Simulation summary

r²SCAN with HSE06 band edges run on high-temperature monoclinic BiPO₄, lead atom occupying a bismuth lattice site, under the most favorable growth conditions for the defect finished: formation energy at the VBM for charge state +1 = 0.48 eV
r²SCAN with HSE06 band edges run on ordered Mg₀.₇₅Zn₀.₂₅O (Pm3̄m, no. 221), interstitial zinc, under the most favorable growth conditions for the defect (remark: further charges may be stable) finished: formation energy at the VBM for charge state +2 = 1.47 eV